First-principles data

- SrBeI4 (Pnna): Boltzmann equation in r2SCAN+rVV10 share of the lattice thermal conductivity that is tunnelling between modes at 300 K by the Boltzmann equation in r2SCAN 21.05 %, ratio of the best direction's lattice thermal conductivity to the worst's at 300 K by the Boltzmann equation in r2SCAN 1.66, lattice thermal conductivity in its worst direction at 300 K by the Boltzmann equation in r2SCAN 0.46 W/(m K), mean width of the phonons, as a share of their frequency, at 300 K by the Boltzmann equation in r2SCAN 3.18 %, mean lattice thermal conductivity in r2SCAN with dispersion forces at 300 K 0.63 W/(m K)
- V3Co20B6 (Fm-3m): r2SCAN theoretical band gap 0.00 eV
- CsInAs4 (C2): r2SCAN+rVV10 volume 32.3 Å³/atom
- dipotassium ferrate (Pnma): r2SCAN+U theoretical least direct gap 2.14 eV
- Bi2Te (P-3m1): r2SCAN+D4 theoretical band gap 0.00 eV
- CoGa (R-3m): r2SCAN bulk modulus 171 GPa
- NaGa3N3H (P3m1), (10-10) surface: r2SCAN (remark: may be polar) surface energy 1.49 J/m2
- Te7S2 (C2): HSE06 theoretical least direct gap 1.14 eV
- HgCdSeS (R3m): HSEsol theoretical band gap 0.60 eV
- HfZr2TiPt4 (Amm2): a learned potential, harmonic, on a structure that the potential relaxed and DFT didn't lowest optical phonon at Γ (negative if imaginary) by a learned potential 87 cm⁻¹, highest phonon at Γ without the LO shift by a learned potential 219 cm⁻¹, lowest phonon among the waves that double the cell (negative if imaginary) by a learned potential -20 cm⁻¹, most imaginary phonon (negative, or 0 if there is none) by a learned potential -20 cm⁻¹, top of the phonon spectrum by a learned potential 245 cm⁻¹
- SrBi6S4 (R-3m): r2SCAN shear modulus 15 GPa, Young's modulus 39 GPa
- SrLaNb2O3N3 (P1): HSE06 theoretical band gap 2.84 eV
- LiSiC (P63/mmc), (0001) surface: r2SCAN work function 2.86 eV
- Cu2ZnTiTe4 (P-42m): r2SCAN theoretical band gap 1.24 eV
- TiRuAs (P-62m): r2SCAN+rVV10 density 8.38 g/cm³, energy above competing phases 29 meV/atom, cohesive energy 5.68 eV/atom, states at Fermi level 0.94 per eV per atom
- tungstia (Pm-3m): r2SCAN+U formation energy -2.16 eV/atom; vs experiment: formation enthalpy = -843 kJ/mol (ReO3 type)